First-principles data

| Compound | Functional | Remark | Adsorption energy referenced to the isolated gas-phase atom (negative if bound) [eV] |
|---|---|---|---|
| single Ru adatom on one layer of pseudomorphic Co on Cu(100) | DFT-PBEsol | the same calculation in r2SCAN+rVV10 missed its lab check on metal adatoms; the adatom is metastable, as it's lower once it enters or rearranges the surface; the added element's arrangement is assumed | -6.613 |
| a single Ag adatom on Ag(111) under 3% of biaxial compression | DFT-PBEsol | the same calculation in r2SCAN+rVV10 missed its lab check on metal adatoms | -2.198 |
| single Pt atom adsorbed on Ti(0001) | DFT-PBEsol | the same calculation in r2SCAN+rVV10 missed its lab check on metal adatoms; the program warned about an electronic state | -7.909 |
| a single Cu adatom on Mo(110) with Ga in a quarter of its top layer | r2SCAN+rVV10 | this method missed its lab check on metal adatoms; the added element's arrangement is assumed | -3.554 |
| single Mo adatom on the Co(0001) surface whose outermost layer is one-quarter Bi | RPBE | the same calculation in r2SCAN+rVV10 missed its lab check on metal adatoms; the adatom is metastable, as it's lower once it enters or rearranges the surface; the added element's arrangement is assumed | -3.016 |
| single Cu adatom on the Ru(0001) surface whose outermost layer is one-quarter Ni | DFT-PBEsol | the same calculation in r2SCAN+rVV10 missed its lab check on metal adatoms; the added element's arrangement is assumed | -3.541 |
| single Pd atom adsorbed on W(110) | r2SCAN+rVV10 | this method missed its lab check on metal adatoms | -5.093 |
| a single Mo adatom on Ta(110) with Au in a quarter of its top layer | RPBE | the same calculation in r2SCAN+rVV10 missed its lab check on metal adatoms; the added element's arrangement is assumed | -4.358 |